First-principles data

## In2AlNSb2 in I-4m2, (100) surface, 6.2 Å film
DFT-r2SCAN results
workfunction: 4.6 eV

## rock salt lead sulfide, (110) facet, d_slab = 6.4 Å
DFT-PBE results
workfunction: 4.3 eV
measured: PbS (Fm-3m): work function = 4.8 eV

## trigonal Ni2In3 in P-3m1, #164, (0001) facet, d_slab = 15.9 Å
DFT-PBE results
workfunction: 4.0 eV

## fcc indium, (001) facet, d_slab = 21.1 Å
DFT-PBEsol results
workfunction: 4.1 eV
measured: In (tetragonal, I4/mmm): work function = 4.12 eV

## MnP-type palladium monogermanide, (001) facet, d_slab = 12.7 Å
DFT-PBE results
workfunction: 4.5 eV

## MoCo, thin (101)-oriented layer, around 8 Å thick, {111} surface in the parent cubic setting, substitutional Rh on the outermost Co sites
DFT-PBE results
workfunction: 5.4 eV

## tetragonal diiron arsenide in P4/nmm, #129, (100) facet, d_slab = 9.2 Å
DFT-PBE results
workfunction: 4.6 eV

## hexagonal Mn2BiAs in P-6m2, #187, (11-20) facet, d_slab = 5.7 Å
DFT-PBEsol results
workfunction: 4.4 eV